First-principles data

compound  symmetry  system  theory  DOS within ~0.2 eV of E_F [states/eV per atom]
orthorhombic CoNiW2(110) surface  Pmmm  slab thickness = 8.6 Å  GGA-PBE  0.982